[transition-state theory on r²SCAN+rVV10] isolated Mo adatom on a monolayer of Pd grown pseudomorphically on Mo(110) (remark: not checked against measurements; functionals disagree on its spin; the added element's arrangement is assumed; the prefactor is assumed, and may be tenfold off): per-path rate constant for adatom exchange with a surface atom at 25 °C = 0.45 s⁻¹, per-path rate constant for adatom exchange with a surface atom at 100 °C = 160 s⁻¹, per-path rate constant for adatom exchange with a surface atom at 250 °C = 140000 s⁻¹, per-path rate constant for adatom exchange with a surface atom at 400 °C = 5.7e+06 s⁻¹
[transition-state theory on RPBE with r²SCAN+rVV10's prefactor] single W atom adsorbed on Rh(100) (remark: the same calculation in r2SCAN+rVV10 missed its lab check on barriers; the adatom is metastable, as it's lower once it enters or rearranges the surface; the prefactor is assumed, and may be tenfold off): per-path rate constant for adatom exchange with a surface atom at 25 °C = 16 s⁻¹, per-path rate constant for adatom exchange with a surface atom at 100 °C = 2800 s⁻¹, per-path rate constant for adatom exchange with a surface atom at 250 °C = 1e+06 s⁻¹, per-path rate constant for adatom exchange with a surface atom at 400 °C = 2.6e+07 s⁻¹
[transition-state theory on PBEsol with r²SCAN+rVV10's prefactor] isolated Au adatom on Au(100) (remark: the same calculation in r2SCAN+rVV10 missed its lab check on barriers; the prefactor is assumed, and may be tenfold off): per-path rate constant for adatom exchange with a surface atom at 25 °C = 2.8e+06 s⁻¹, per-path rate constant for adatom exchange with a surface atom at 100 °C = 4.3e+07 s⁻¹, per-path rate constant for adatom exchange with a surface atom at 250 °C = 9.8e+08 s⁻¹, per-path rate constant for adatom exchange with a surface atom at 400 °C = 5.5e+09 s⁻¹
[transition-state theory on r²SCAN+rVV10] single Mo adatom on Cu(111) with Bi in a quarter of its top layer (remark: not checked against measurements; the adatom is metastable, as it's lower once it enters or rearranges the surface; functionals disagree on its spin; the added element's arrangement is assumed; the prefactor is assumed, and may be tenfold off): per-path rate constant for adatom exchange with a surface atom at 25 °C = 0.014 s⁻¹, per-path rate constant for adatom exchange with a surface atom at 100 °C = 10 s⁻¹, per-path rate constant for adatom exchange with a surface atom at 250 °C = 18000 s⁻¹, per-path rate constant for adatom exchange with a surface atom at 400 °C = 1.1e+06 s⁻¹
[transition-state theory on PBEsol with r²SCAN+rVV10's prefactor] isolated Ir adatom on Ir(111) with in-surface Ge at a concentration of 1/4 ML (remark: not checked against measurements; the adatom is metastable, as it's lower once it enters or rearranges the surface; the adatom is partly embedded, or the surface buckles under it; the added element's arrangement is assumed; the prefactor is assumed, and may be tenfold off): per-path rate constant for adatom exchange with a surface atom at 25 °C = 2.7e+09 s⁻¹, per-path rate constant for adatom exchange with a surface atom at 100 °C = 1.2e+10 s⁻¹, per-path rate constant for adatom exchange with a surface atom at 250 °C = 6.2e+10 s⁻¹, per-path rate constant for adatom exchange with a surface atom at 400 °C = 1.6e+11 s⁻¹
[transition-state theory on PBEsol with r²SCAN+rVV10's prefactor] single Ru adatom on Ta(110) with Ga in a quarter of its top layer (remark: not checked against measurements; the added element's arrangement is assumed; the prefactor is assumed, and may be tenfold off): per-path rate constant for adatom exchange with a surface atom at 25 °C = 0.043 s⁻¹, per-path rate constant for adatom exchange with a surface atom at 100 °C = 27 s⁻¹, per-path rate constant for adatom exchange with a surface atom at 250 °C = 42000 s⁻¹, per-path rate constant for adatom exchange with a surface atom at 400 °C = 2.4e+06 s⁻¹
[transition-state theory on r²SCAN+rVV10] single Mo adatom on W(110) with Pt in a quarter of its top layer (remark: not checked against measurements; the added element's arrangement is assumed; the prefactor is assumed, and may be tenfold off): per-path rate constant for adatom exchange with a surface atom at 25 °C = 5.2e-08 s⁻¹, per-path rate constant for adatom exchange with a surface atom at 100 °C = 0.00049 s⁻¹, per-path rate constant for adatom exchange with a surface atom at 250 °C = 16 s⁻¹, per-path rate constant for adatom exchange with a surface atom at 400 °C = 5200 s⁻¹
[transition-state theory on RPBE] isolated Co adatom on Co(0001) with in-surface Ti at a concentration of 1/4 ML (remark: not checked against measurements; the added element's arrangement is assumed; the prefactor is assumed, and may be tenfold off): per-path rate constant for adatom exchange with a surface atom at 25 °C = 1.7e-09 s⁻¹, per-path rate constant for adatom exchange with a surface atom at 100 °C = 3.4e-05 s⁻¹, per-path rate constant for adatom exchange with a surface atom at 250 °C = 2.7 s⁻¹, per-path rate constant for adatom exchange with a surface atom at 400 °C = 1400 s⁻¹
[transition-state theory on PBEsol] a single Cu adatom on Ru(0001) with Pb in a quarter of its top layer (remark: not checked against measurements; the added element's arrangement is assumed; the prefactor is assumed, and may be tenfold off): per-path rate constant for adatom exchange with a surface atom at 25 °C = 1.1e-07 s⁻¹, per-path rate constant for adatom exchange with a surface atom at 100 °C = 0.0010 s⁻¹, per-path rate constant for adatom exchange with a surface atom at 250 °C = 33 s⁻¹, per-path rate constant for adatom exchange with a surface atom at 400 °C = 10000 s⁻¹
[transition-state theory on PBEsol with r²SCAN+rVV10's prefactor] isolated Al adatom on Al(111) with in-surface In at a concentration of 1/4 ML (remark: not checked against measurements; the added element's arrangement is assumed; the prefactor is assumed, and may be tenfold off): per-path rate constant for adatom exchange with a surface atom at 25 °C = 1300 s⁻¹, per-path rate constant for adatom exchange with a surface atom at 100 °C = 94000 s⁻¹, per-path rate constant for adatom exchange with a surface atom at 250 °C = 1.2e+07 s⁻¹, per-path rate constant for adatom exchange with a surface atom at 400 °C = 1.9e+08 s⁻¹
[transition-state theory on PBEsol with r²SCAN+rVV10's prefactor] single Ru atom adsorbed on Pt(100) (remark: the same calculation in r2SCAN+rVV10 missed its lab check on barriers; the prefactor is assumed, and may be tenfold off): per-path rate constant for adatom exchange with a surface atom at 25 °C = 2.5e+07 s⁻¹, per-path rate constant for adatom exchange with a surface atom at 100 °C = 2.6e+08 s⁻¹, per-path rate constant for adatom exchange with a surface atom at 250 °C = 3.9e+09 s⁻¹, per-path rate constant for adatom exchange with a surface atom at 400 °C = 1.7e+10 s⁻¹